Compound  Symmetry  Theory  Formation energy per atom [eV per atom]
trigonal Co2FeRh9  #164  r2SCAN  -0.02
GeSiS3  P1  r2SCAN+rVV10  -0.53
orthorhombic In2O5Si  #58  r2SCAN+rVV10  -2.27
orthorhombic AgS  #61  r2SCAN+rVV10  -0.05
trigonal B8BiHgSc2Zr3  #156  r2SCAN  -0.86
LaPd2Pb  Fm-3m  r2SCAN  -0.68
SrSiAs2  I-42d  HSE06+D3  -0.74
triclinic BBi3Ge5O18Th  #1  r2SCANh  -1.97